DFT results

Calculations on electron-impact ion-pair formation from gas-phase SnF(NH₂) yielding SnF⁺ and NH₂⁻ with PBE0-D3(BJ)//ωB97X-D3(BJ) (remark: not checked against measurements) yield a thermochemical threshold at 0 K of 10.00 eV. With PBE0-D3(BJ), we obtain for gaseous InCl(NMe2)2 (remark: a structure keeps a stray imaginary mode) a permanent electric dipole moment of 2.93 D, a HOMO energy level of -6.00 eV, a calculated HOMO–LUMO gap of 4.76 eV, a zero-point correction of 429.1 kJ mol⁻¹, a molar entropy under standard conditions of pressure, 298 K of 476 J/(mol K) and a harmonic IR peak position of the most intense band of 2969 cm-1. Calculations on Cu on Ti's site in tetragonal SrTiO3 (I4/mcm) (charge -1, spin 1, about C1 symmetry, nucleus: O with 1 Ti at 1.93 Å, 1 Cu at 1.97 Å and 4 Sr at 2.68 to 2.75 Å, 1.97 Å from the atom with the most spin, mean of 3 alike) with HSE (remark: some of the distortion may be the host's own) yield an oxygen-17 hyperfine interaction tensor eigenvalue closest to zero of -18.1 MHz, an intermediate-magnitude principal value of the ¹⁷O hyperfine tensor of -18.1 MHz, a ¹⁷O principal hyperfine coupling constant (largest in magnitude) of -56.4 MHz and an A_iso^core(¹⁷O) of 10.3 MHz. With ωB97M-V//ωB97X-D3(BJ), we obtain for the dissociation of gas-phase NiCl(OH)⁺ into Ni(OH)⁺ and Cl (remark: not checked against measurements) a dissociation energy D_0 of 1.63 eV. With a collision-limit estimate on ωB97M-V//PBE0-D3(BJ), we obtain for the gas-phase reaction MoCl5(NCMe) → MoCl5 + MeCN (NCMe: acetonitrile) (remark: not checked against measurements; at the collision or kT/h limit) an upper bound on log10(k∞/s⁻¹) at 400 °C of 13.1. With PBEsol + Landauer transport, we obtain for the asymmetric 73° grain boundary (-1 0 4)/(2 0 1) in D022 Al3Ti (remark: the same calculation in r2SCAN missed its lab check on pure metals' clean boundaries; a form of nearly equal energy has another resistance) an areal resistance of 2.11 fΩ m², a R̄ (incident from (1̄ 0 4) grain) of 51.1 %, a R̄ (incident from (2 0 1) grain) of 54.5 % and a ballistic Landauer conductance per unit area of 0.2504 ×10¹⁵ S/m². With PBEsol on r2SCAN+rVV10 geometries, we obtain for a wurtzite Al₀.₆₇Sc₀.₃₃N(0001) capacitor with short-circuited Pt(111) electrodes (thickness 16 cation planes, cation-ordered alloy (zigzag chains of the less abundant cation), fcc-Pt strained in plane to the ferroelectric, atomically sharp interfaces, monodomain) (remark: the same calculation in HSE06 missed its lab check) an electron Schottky barrier height with polarization pointing away from the interface of 1.54 eV, a Schottky barrier for electrons ΦBn (P toward the contact) of 1.85 eV, a φBp at the interface where P points from the electrode into the film of 1.28 eV and a hole barrier height for polarization directed toward the interface of 0.97 eV. Calculations on F on C's site next to a vacancy of Si in 4H-SiC (P63mc) (4H polytype, charge 0, spin 1/2, on the hexagonal site of C and the quasi-cubic site of Si, about C1 symmetry, nucleus: C with 3 Si at 1.83 Å, with the most spin) with PBEsol on HSE06 geometries yield an A_iso(¹³C) of 74.1 MHz, an anisotropic ¹³C HFC A_aniso (A∥ = A_iso + 2A_aniso) of 41.4 MHz and a net unpaired spin inside the atomic Voronoi polyhedron of 0.476 electrons.